First-principles data

- tetragonal Rb-Sn compound RbSn [I4<sub>1</sub>/acd, tetragonal]: r2SCAN formation energy -0.4 eV per atom
- CsAg2ClF2 [P21/m]: r2SCAN+rVV10 formation energy -1.5 eV per atom
- tetragonal La-Ru-Ag compound La<sub>5</sub>RuAg<sub>4</sub> [P4/mmm, tetragonal]: r2SCAN formation energy -0.2 eV per atom
- hexagonal Mg-Pd-Au compound MgPdAu [P6<sub>3</sub>/mmc, hexagonal]: r2SCAN formation energy -0.5 eV per atom
- tetragonal La-In-Ga compound La<sub>3</sub>InGa<sub>2</sub> [P4/mmm, tetragonal]: r2SCAN formation energy -0.6 eV per atom
- tetragonal iron cobalt phosphide (Fe<sub>2</sub>CoP) [I-4, tetragonal]: r2SCAN formation energy -0.3 eV per atom
- monoclinic Rb<sub>2</sub>NpI<sub>4</sub>Cl<sub>2</sub> [C2/m, monoclinic]: r2SCAN+U formation energy -1.7 eV per atom
- monoclinic potassium indium tin bromide (KInSn<sub>2</sub>Br<sub>6</sub>) [C2/c, monoclinic]: r2SCAN+rVV10 formation energy -1.0 eV per atom
- rhombohedral Ti-V compound TiV<sub>7</sub> [R-3m, rhombohedral]: r2SCAN formation energy 0.0 eV per atom
- orthorhombic Ca-Cu-Ag compound Ca<sub>4</sub>CuAg<sub>3</sub> [Pmm2, orthorhombic]: r2SCAN formation energy -0.2 eV per atom
- monoclinic CrSb(SeO<sub>3</sub>)<sub>4</sub> [P2<sub>1</sub>/c, monoclinic]: r2SCAN+U formation energy -1.2 eV per atom
- cubic rubidium silver copper fluoride (RbAg<sub>4</sub>Cu<sub>3</sub>F<sub>12</sub>) [Im-3, cubic]: r2SCAN+U formation energy -1.7 eV per atom
- rhombohedral indium tin antimonide (InSnSb<sub>2</sub>) [R-3m, rhombohedral]: r2SCAN+rVV10 formation energy 0.0 eV per atom
- perovskite SmScO<sub>3</sub>: r2SCAN formation energy -3.8 eV per atom
- orthorhombic calcium indium gallium sulfide (Ca<sub>2</sub>InGaS<sub>5</sub>) [Cmc2<sub>1</sub>, orthorhombic]: r2SCAN formation energy -1.5 eV per atom
- Fr2LiAmCl6 [Fm-3m]: r2SCAN+rVV10 formation energy -2.4 eV per atom
- tetragonal lithium thallium oxide (Li<sub>5</sub>TlO<sub>4</sub>) [P4<sub>2</sub>/nmc, tetragonal]: r2SCAN formation energy -1.7 eV per atom
- Sr2InGa3 [Fmmm]: r2SCAN formation energy -0.6 eV per atom
- tetragonal Rh-Pt-Zn-Ga compound Rh<sub>4</sub>PtZn<sub>2</sub>Ga [P4/mmm, tetragonal]: r2SCAN formation energy -0.4 eV per atom
- tetragonal iron germanide (FeGe<sub>2</sub>) [P4/mmm, tetragonal]: r2SCAN formation energy 0.1 eV per atom
- tetragonal Ba-Pd-Au compound BaPd<sub>4</sub>Au<sub>8</sub> [I4/mmm, tetragonal]: r2SCAN formation energy -0.3 eV per atom
- orthorhombic Fe-Ni-Cu compound FeNi<sub>4</sub>Cu [Pmmm, orthorhombic]: r2SCAN formation energy 0.0 eV per atom
- YZr4Zn5 [P4/mmm]: r2SCAN formation energy -0.3 eV per atom
- YAc(BO3)2 [C2/c]: r2SCAN formation energy -3.3 eV per atom
- Na3Y3NpSe8 [R-3m]: r2SCAN+rVV10 formation energy -1.9 eV per atom
- triclinic FePS<sub>3</sub> [P-1, triclinic]: r2SCAN+rVV10 formation energy -0.4 eV per atom
- Sc2MnAl [P4/mmm]: r2SCAN formation energy -0.3 eV per atom
- cubic zirconium palladium antimonide (Zr<sub>3</sub>Pd<sub>3</sub>Sb<sub>4</sub>) [I-43d, cubic]: r2SCAN formation energy -0.8 eV per atom
- LaIrGe [I41md]: r2SCAN formation energy -0.9 eV per atom
- monoclinic calcium erbium protactinium antimonide (Ca<sub>2</sub>ErPaSb<sub>4</sub>) [P2/m, monoclinic]: r2SCAN+rVV10 formation energy -1.1 eV per atom
- tetragonal Na<sub>5</sub>CuO<sub>2</sub>Se [P4/mmm, tetragonal]: r2SCAN formation energy -1.3 eV per atom
- monoclinic Ga<sub>2</sub>Te<sub>2</sub>Se [Cc, monoclinic]: r2SCAN+rVV10 formation energy -0.5 eV per atom